Calculated properties

- Ir2Si/Si(001) Schottky contact, with segregated C: r²SCAN with HSE06 band edges (remark: this method failed its lab check) electron injection barrier 0.71 eV, hole injection barrier 0.41 eV
- Si in place of Al, Ga or In at the interface of In0.5Al0.5P on In0.5Ga0.5P(001), 1.55×10¹⁴ per cm²: r²SCAN segregation energy from bulk In0.5Ga0.5P 0.01 eV, segregation energy from bulk In0.5Al0.5P -0.17 eV, partitioning energy (bulk In0.5Al0.5P minus bulk In0.5Ga0.5P) 0.19 eV